SnC (space group P63mc), neutral C interstitial, 36-atom cell, Sn-rich | MACE-MPA-0 (machine-learned potential) | defect formation energy: 0.8 eV
Zn5CdS3Te3 (space group P3m1, #156), neutral vacancy on the Zn sublattice (site 5 of 5), 36-atom host supercell, chemical potentials taken from the elemental phases | LDA | defect formation energy: 2.4 eV
ordered In0.25Ga0.25Al0.5N (space group Pmm2, #25), neutral Ga interstitial, 32-atom host supercell, chemical potentials taken from the elemental phases | PBEsol | defect formation energy: 6.8 eV
ordered Mg0.2Zn0.8Te (space group Cm, #8), neutral vacancy on the Zn sublattice (site 3 of 4), 30-atom host supercell, chemical potentials taken from the elemental phases | PBE+D3 (remark: doubtful: it includes the strain energy of another functional's geometry) | defect formation energy: 1.9 eV
ordered W0.5Mo0.5S1.5Se0.5 (space group P3m1, #156), neutral vacancy on the Mo sublattice, 24-atom host supercell, chemical potentials taken from the elemental phases | vdW-DF (remark: doubtful: it includes the strain energy of another functional's geometry) | defect formation energy: 4.7 eV
Pt3NiAl4 (space group R3), neutral B interstitial, under -0.5% of biaxial strain in the (0001) plane ({111} on the underlying cubic axes), 32-atom cell, from the pure elements | r2SCAN (remark: doubtful: it includes the strain energy of another functional's geometry) | defect formation energy: 2.3 eV
rutile-type ZrO2 (space group P42/mnm), neutral O interstitial, 24-atom cell, O-rich | PBEsol | defect formation energy: 1.1 eV
MoS3 (space group Imma), neutral Mo-on-S antisite (3-fold site), 32-atom cell, Mo-rich | PBEsol | defect formation energy: 1.0 eV
Mg2SrN2 (space group P-3m1, #164), neutral vacancy on the Mg sublattice, 30-atom host supercell, chemical potentials taken from the elemental phases | PET-OMat-S (machine-learned potential) | defect formation energy: 3.6 eV
barium manganese arsenide (space group I4/mmm, #139), neutral vacancy on the As sublattice, 25-atom host supercell, chemical potentials taken from the elemental phases | PET-OMat-S (machine-learned potential) | defect formation energy: 3.0 eV
6R-CaSi2 (space group R-3m), neutral Si vacancy (site 1 of 2), 24-atom cell, Ca-rich | PBEsol | defect formation energy: 0.2 eV
ordered K0.5Na0.5SbO3 (space group R3, #146), neutral K interstitial, 30-atom host supercell, chemical potentials taken from the elemental phases | PBE | defect formation energy: -0.2 eV
ZrAl3-type TlPd3 (space group I4/mmm, #139), neutral vacancy on the Pd sublattice (site 1 of 3), 32-atom supercell, Pd-rich conditions | PBEsol | defect formation energy: 1.1 eV
Cd3SeTe2 (space group P3m1, #156), neutral vacancy on the Te sublattice (site 4 of 4), 36-atom host supercell, chemical potentials taken from the elemental phases | PBEsol (remark: doubtful) | defect formation energy: 2.3 eV
FeB-type hafnium monosilicide (space group Pnma, #62), neutral vacancy on the Si sublattice, 32-atom supercell, Si-rich conditions | PBEsol | defect formation energy: 2.8 eV
alpha-quartz germanium dioxide, neutral vacancy on the O sublattice, 27-atom supercell, Ge-rich conditions | PBEsol | defect formation energy: 0.7 eV
Ni3Co3FeMn (space group R-3m, #166), neutral Co on the Fe site, 32-atom host supercell, chemical potentials taken from the elemental phases | PBEsol | defect formation energy: 0.2 eV
Y3SiF5 (space group P-62m), neutral F vacancy (3-fold site), 27-atom cell, from the pure elements | LDA (remark: doubtful: it includes the strain energy of another functional's geometry) | defect formation energy: 6.5 eV
Zn2CdO3 (space group P63mc, #186), neutral vacancy on the Zn sublattice (site 1 of 2), 48-atom host supercell, chemical potentials taken from the elemental phases | r²SCAN+D3(BJ)-ATM | defect formation energy: 6.0 eV
BiSbSeTe2, neutral vacancy on the Bi sublattice in a sheet, 35-atom host supercell, chemical potentials taken from the elemental phases | PBEsol (remark: doubtful: it includes the strain energy of another functional's geometry) | defect formation energy: 3.1 eV
ilmenite-type magnesium metastannate, neutral Mg on the Sn site, 40-atom host supercell, chemical potentials taken from the elemental phases | PBE (remark: doubtful: it includes the strain energy of another functional's geometry) | defect formation energy: 1.6 eV
ordered ZnIn0.5Ga1.5O4 (space group R-3m, #166), neutral vacancy on the O sublattice (next to 3 Ga and 1 Zn), 28-atom host supercell, chemical potentials taken from the elemental phases | revTPSS (remark: doubtful: it includes the strain energy of another functional's geometry) | defect formation energy: 5.0 eV
MoTaN2 (space group P3m1, #156), neutral interstitial H, 32-atom host supercell, chemical potentials taken from the elemental phases | vdW-DF-C09 (remark: doubtful: it includes the strain energy of another functional's geometry) | defect formation energy: 1.3 eV
C14 YMg2 (space group P63/mmc, #194), neutral Y on the Mg site (site 1 of 2), 36-atom supercell, Y-rich conditions | optB88-vdW (remark: doubtful: it includes the strain energy of another functional's geometry) | defect formation energy: 0.2 eV